TaPtAl [F4̄3m] (temp. 300 K) was studied in r2SCAN, where its frequency below which heat is carried (50%) equals 80 cm-1 and its frequency below which heat is carried (90%) equals 120 cm-1.
Within r2SCAN, La₃BeScS₇ [P6₃] (temp. 600 K) is found to have a frequency below which heat is carried (50%) of 38 cm-1 and a frequency below which heat is carried (90%) of 202 cm-1.
Within r2SCAN+rVV10, Ge4Te3Se [R3m] (at 300 K) is found to have a frequency below which heat is carried (50%) of 51 cm-1 and a frequency below which heat is carried (90%) of 116 cm-1.
Within r2SCAN, LaAuOSe [Cmme] (temp. 300 K) is found to have a frequency below which heat is carried (50%) of 62 cm-1 and a frequency below which heat is carried (90%) of 333 cm-1.
Within r2SCAN+U, CaMn₂O₄ marokite (temp. 600 K) is found to have a frequency below which heat is carried (50%) of 84 cm-1 and a frequency below which heat is carried (90%) of 490 cm-1.
La(CN₂)F [P2₁/m] (temp. 600 K) was studied in r2SCAN, where its frequency below which heat is carried (50%) equals 55 cm-1 and its frequency below which heat is carried (90%) equals 210 cm-1.
Within r2SCAN+rVV10, MnAl₂Te₄ [I4̄2m] (temp. 600 K) is found to have a frequency below which heat is carried (50%) of 37 cm-1 and a frequency below which heat is carried (90%) of 80 cm-1.
Within r2SCAN, AgGaCr₄S₈ [F4̄3m] (temp. 600 K) is found to have a frequency below which heat is carried (50%) of 38 cm-1 and a frequency below which heat is carried (90%) of 144 cm-1.
Cs₂NaFeF₆ [Fm3̄m] (temp. 300 K) was studied in r2SCAN+U, where its frequency below which heat is carried (50%) equals 43 cm-1 and its frequency below which heat is carried (90%) equals 90 cm-1.
Y₂FeAlO₆ [P2₁/c] (temp. 600 K) was studied in r2SCAN+U, where its frequency below which heat is carried (50%) equals 74 cm-1 and its frequency below which heat is carried (90%) equals 245 cm-1.
CoCrS₃ [P2₁/m] (temp. 300 K) was studied in r2SCAN, where its frequency below which heat is carried (50%) equals 75 cm-1 and its frequency below which heat is carried (90%) equals 180 cm-1.
KGd2CuS4 [Cmcm] (at 300 K) was studied in r2SCAN, where its frequency below which heat is carried (50%) equals 47 cm-1 and its frequency below which heat is carried (90%) equals 91 cm-1.
NiGaCr₄Se₈ [F4̄3m] (temp. 300 K) was studied in r2SCAN, where its frequency below which heat is carried (50%) equals 48 cm-1 and its frequency below which heat is carried (90%) equals 110 cm-1.
Sc4N2S3 [C2/m] (at 600 K) was studied in r2SCAN, where its frequency below which heat is carried (50%) equals 88 cm-1 and its frequency below which heat is carried (90%) equals 253 cm-1.
PdSeO₃ [Pnma] (temp. 600 K) was studied in r2SCAN, where its frequency below which heat is carried (50%) equals 52 cm-1 and its frequency below which heat is carried (90%) equals 169 cm-1.
WZ AlAs (temp. 300 K) was studied in r2SCAN, where its frequency below which heat is carried (50%) equals 81 cm-1 and its frequency below which heat is carried (90%) equals 123 cm-1.
wurtzite-stannite Cu₂ZnSiS₄ (temp. 300 K) was studied in r2SCAN, where its frequency below which heat is carried (50%) equals 40 cm-1 and its frequency below which heat is carried (90%) equals 63 cm-1.
Within r2SCAN+rVV10, Cd₂Sn₂As₃P [C2] (temp. 300 K) is found to have a frequency below which heat is carried (50%) of 31 cm-1 and a frequency below which heat is carried (90%) of 73 cm-1.
Within r2SCAN, KYb₃F₁₀ [Fm3̄m] (temp. 300 K) is found to have a frequency below which heat is carried (50%) of 49 cm-1 and a frequency below which heat is carried (90%) of 126 cm-1.
IrS₄ [P2₁/c] (temp. 300 K) was studied in r2SCAN+rVV10, where its frequency below which heat is carried (50%) equals 43 cm-1 and its frequency below which heat is carried (90%) equals 98 cm-1.
Dy₂NiMnO₆ double perovskite (temp. 300 K) was studied in r2SCAN+U, where its frequency below which heat is carried (50%) equals 58 cm-1 and its frequency below which heat is carried (90%) equals 195 cm-1.
V₃MoS₈ [Cm] (temp. 300 K) was studied in r2SCAN+rVV10, where its frequency below which heat is carried (50%) equals 103 cm-1 and its frequency below which heat is carried (90%) equals 198 cm-1.
Within r2SCAN, Y2HfS5 [Pnma] (at 300 K) is found to have a frequency below which heat is carried (50%) of 46 cm-1 and a frequency below which heat is carried (90%) of 128 cm-1.
CeHf₇O₁₆ [P1] (temp. 600 K) was studied in r2SCAN, where its frequency below which heat is carried (50%) equals 53 cm-1 and its frequency below which heat is carried (90%) equals 179 cm-1.